orthorhombic GaAl2As2Sb (Imm2) by GW (G0W0@PBEsol) => calculated band gap Eg 1.6 eV